Simulation summary

ordered In0.375Ga0.625As (space group Fmm2), Sb replacing As (Sb_As) (next to 4 Ga), 1 of 16 replaced; SOGGA; computed energy gap between occupied and unoccupied states 0.000 eV
Bi8Te3 (space group C2/m), Fe replacing Bi (Fe_Bi) (site 4 of 4), 1 of 24 replaced; DFT-HSE06 (remark: doubtful: the moment doesn't fit the electron count, so bands are partly filled on this k-mesh); computed energy gap between occupied and unoccupied states 0.000 eV; net μ_spin per cell 3.5 μ_B; maximum site-projected spin moment 3.416 μ_B
ε-indium monoselenide, Y replacing In (Y_In) (site 1 of 2), 6.25% Y doping; DFT (LDA); computed energy gap between occupied and unoccupied states 0.053 eV
davemaoite (calcium metasilicate) (space group Pm-3m), Ir replacing Ca (Ir_Ca), 1 of 7 replaced; DD-RSH-CAM; computed energy gap between occupied and unoccupied states 5.017 eV; net μ_spin per cell 3 μ_B; maximum site-projected spin moment 2.577 μ_B
ordered In0.875Al0.125P0.875As0.125 (space group Pm), neutral vacancy on the P sublattice (V_P) (site 3 of 7), supercell of 32 atoms; DFT (LDA); computed energy gap between occupied and unoccupied states 0.000 eV
Ga2InAs3 (space group Pmm2), Al replacing Ga (Al_Ga) (site 2 of 3), 1 of 8 replaced; DFT-PBEsol; computed energy gap between occupied and unoccupied states 0.081 eV
CoCsC4O4 (space group I-4), N replacing O (N_O), 1 of 16 replaced; HISS; computed energy gap between occupied and unoccupied states 3.302 eV; net μ_spin per cell 1 μ_B; maximum site-projected spin moment 0.900 μ_B
Ga5In2PAs6 (space group Cm), Ge replacing As (Ge_As) (site 1 of 6), 1 of 18 replaced; optPBE-vdW; computed energy gap between occupied and unoccupied states 0.000 eV